orthorhombic TcPt₃O₆ (Cmmm, #65), +3% biaxial strain in the (010) plane, other dimensions held; PBEsol; density of states within about 0.2 eV of the Fermi energy 0.483 states/eV per atom; strain energy 32.24 meV/atom; mean in-plane stress σ∥ (positive = tensile) 14.41 GPa
monoclinic InAl₃N₃As (Cm, #8); AM05; density of states within about 0.2 eV of the Fermi energy 0.178 states/eV per atom
orthorhombic RuSb (Pnma, #62), +1.6% biaxial strain in the (010) plane; PBEsol; density of states within about 0.2 eV of the Fermi energy 0.927 states/eV per atom; strain energy 2.709 meV/atom; mean in-plane stress σ∥ (positive = tensile) 1.430 GPa
tetragonal ScRu₂Co (P4/mmm, #123); HSE06; density of states within about 0.2 eV of the Fermi energy 0.639 states/eV per atom; degree of spin polarisation around EF -2.58 %; largest atomic spin magnetic moment 1.965 Bohr magnetons
monoclinic Ca₂IrInO₆ (C2/m, #12); vdW-DF-C09; density of states within about 0.2 eV of the Fermi energy 0.515 states/eV per atom; degree of spin polarisation around EF -58.10 %; largest atomic spin magnetic moment 0.986 Bohr magnetons
tetragonal dizirconium silicide (Zr₂Si) (I4/mcm, #140), +2.4% uniaxial strain along [110], other dimensions held; r2SCAN; density of states within about 0.2 eV of the Fermi energy 0.455 states/eV per atom; strain energy 7.934 meV/atom; tension-positive uniaxial stress 5.457 GPa
tetragonal Ca₂AlO₄ (I4/mmm, #139); LDA; density of states within about 0.2 eV of the Fermi energy 0.920 states/eV per atom
orthorhombic W₂CoAg (Pmm2, #25), at 8 GPa; r2SCAN; density of states within about 0.2 eV of the Fermi energy 0.742 states/eV per atom; mean Fermi velocity ⟨vF⟩ 3.500 10⁵ m/s
hexagonal Zr₄NiGaN₂ (P6̄m2, #187); AM05; density of states within about 0.2 eV of the Fermi energy 0.693 states/eV per atom
tetragonal Cd₃SnSe₂Te₂ (P4mm, #99), on the lattice of Pb3SnSe2Te2; PBEsol (remark: doubtful: a control may not isolate what it is meant to, or may not be quite as described); density of states within about 0.2 eV of the Fermi energy 0.353 states/eV per atom
orthorhombic Mo₃Au₅ (Pmm2, #25), on the lattice of Mo3Pd5; HSE06; density of states within about 0.2 eV of the Fermi energy 0.340 states/eV per atom
monoclinic Hf₂CoAl₄ (Cm, #8), on the lattice of Ti2CoAl4; HSE06; density of states within about 0.2 eV of the Fermi energy 0.452 states/eV per atom